compound, symmetry, system, method, remark, result
HfNb2IrO8, Cmmm, "(010) surface, 10.2 Å film", HSEsol, "doubtful: the run may have ended in a false, metastable or unconverged electronic or spin state", work function 4.4 eV
SrRuPF (100), P4/nmm, 14.0 Å film, SG4, -, work function 3.4 eV
Sn4S7O, R3m, -, r²SCAN, doubtful, hole mass (harmonic mean over directions) 1.058 m_e
scandium oxyfluoride, P41212, "Se_O defect, 1 in 16", HSE06, -, substitution energy 5.1 eV
BiSF, P63mc, "(11-20) surface, 4.0 Å film", HSE06, -, electron affinity 3.0 eV
Be7FeCu8, I4/mmm, close pair, HSE06, doubtful: it includes the strain energy of another functional's geometry, interaction energy of the pair (negative for attraction) -0.436 eV
BaMnFeAs2, I-4m2, -, PBEsol, doubtful, transverse speed of sound in a polycrystal 2.369 km/s; elastic Debye temperature 288.3 K
MgCd2Te3 (010), Cc, 6.9 Å film, PBEsol, -, surface energy 0.3 J/m2